formula	symmetry	method	result
Hf8C3N2(110)	C2/m, no. 12	DFT-r2SCAN	E_surf 2.35 J m⁻²
Zn8HfTi7N16	P1	r2SCANh	formation energy from the elements -1.10 eV per atom
Zr24P8H(50-1)	P2, no. 3	r2SCAN+rVV10	E_surf 2.14 J m⁻²
Zr3SnO8	P1	DD-r2SCANH with spin-orbit coupling	computed energy gap 5.95 eV
Ti2Ta3B6	Amm2, no. 38	DFT-r2SCAN	density 10.24 g/cm3; energy relative to the most stable decomposition products 7 meV per atom; cohesive energy Ec 7.36 eV per atom; N(EF) 0.19 per eV per atom
LuMg2SbO6(2-1-13)	R3, no. 146	DFT-r2SCAN	E_surf 1.74 J m⁻²
NaSmSe2	R-3m	r2SCAN+rVV10	V/N 26.1 Å^3/atom
TaPd5Be4	P4/mmm, no. 123	DFT-r2SCAN	modulus of rigidity 85 GPa; E-modulus 222 GPa
ordered Hf0.5Zr0.5Rh	Cmcm, no. 63	DFT-r2SCAN	modulus of rigidity 61 GPa; E-modulus 165 GPa
In5As3Se3	Cm, no. 8	r2SCANh	net magnetic moment μ 0.00 Bohr magnetons per atom
MgPdF6	R-3	evGW0 from r2SCAN	lowest direct quasiparticle bandgap at the evGW₀ level 6.48 eV
Ta2W5	R-3m, no. 166	DFT-r2SCAN	formation energy of the most stable exchange antisite pair 0.00 eV
Zr2Fe3Si(11-23)	P6_3/mmc, no. 194	DFT-r2SCAN	E_surf 2.43 J m⁻²
AgSbN2	I-42d, no. 122	DFT-HSE06	computed energy gap 0.43 eV
Ba3PdZn2	Pnma	DFT-r2SCAN	V/N 35.5 Å^3/atom
Bi5Se8(100)	F-43m, no. 216	r2SCAN+rVV10	E_surf 0.25 J m⁻²